crystal & case & method & remark & result \\
\hline
CCH$_2$CH$_2$CCCH$_2$CHC* dissociation to CCH$_2$CH$_2$CCCHCHC* + H* at the (0001) surface of ruthenium & - & RPBE//rev-vdW-DF2 & - & activation barrier from the adsorbed reactant 0.82 eV \\
decomposition of adsorbed SiClOC(CH$_3$)(CHC(CH$_3$)(O)) to adsorbed acetylacetonate and adsorbed SiCl on the silicon-terminated (011) surface of IrSi (indexed with b < a < c) & acac: acetylacetonate & rev-vdW-DF2 & this method missed its lab check & activation barrier from the adsorbed reactant 1.25 eV \\
CHCHCHCHCH* → CHCHCHCH* + CH* on N/Ti-terminated TiN(100) & - & rev-vdW-DF2 & this method missed its lab check & activation barrier from the adsorbed reactant 1.49 eV \\
decomposition of B2* to 2 B* on Al-terminated Al$_3$Ta(110) & - & optB88-vdW//rev-vdW-DF2 & the same calculation in rev-vdW-DF2 missed its lab check & activation barrier from the adsorbed reactant 2.11 eV \\
the reaction TiCpCl3* → TiCl3* + (Cp)* on Si-terminated C54-TiSi2(111) precovered with 8.8 Cl per nm² & 1.36 nm² cell & rev-vdW-DF2 & this method missed its lab check on clean surfaces' barriers; the surface itself rearranges; the layer rearranges into a lower form than its reference; counts from the reactant's rearranged layer; the top may be too high, as its layer is in a higher form than the reactant's; the search may have missed a lower arrangement of the layer; may include a further rebuilding of the surface; a lower path may have been missed; only an estimate, as no saddle converged & activation barrier from the adsorbed reactant 3.83 eV \\
the reaction Mo(C6H6)2* → Mo(cyclo[CCHCHCHCHCH])(C6H6)* + H* on Mo(110) & - & optB88-vdW//rev-vdW-DF2 & the same calculation in rev-vdW-DF2 missed its lab check & activation barrier from the adsorbed reactant 0.69 eV; energy of the transition state relative to the gas-phase reactant -1.19 eV \\
surface reaction PH(ads) → H(ads) + P(ads) on Si-terminated CoSi$_2$(111) & - & RPBE//rev-vdW-DF2 & - & activation barrier from the adsorbed reactant 0.64 eV \\
the reaction CH2C* → CH2* + C* on Al/Sc-terminated Al3Sc(111) & - & rev-vdW-DF2 & this method missed its lab check & activation barrier from the adsorbed reactant 1.68 eV \\